First-principles data

We ran r2SCAN+U on NbV5P6O24 (#1) and found that its valence-band separation Ev1 − Ev2 within the VBM spin channel is 0.01 eV and its energy offset to the valence-band maximum of the other spin channel is 0.41 eV.
We ran r2SCAN+U on GaNiAtO6 (#163) and found that its valence-band separation Ev1 − Ev2 within the VBM spin channel is 0.09 eV.
We ran DFT-r2SCAN on OsUCsO6 (#74) and found that its valence-band separation Ev1 − Ev2 within the VBM spin channel is 0.04 eV.
We ran r2SCAN+rVV10 on PuOCl (#166) and found that its valence-band separation Ev1 − Ev2 within the VBM spin channel is 0.00 eV.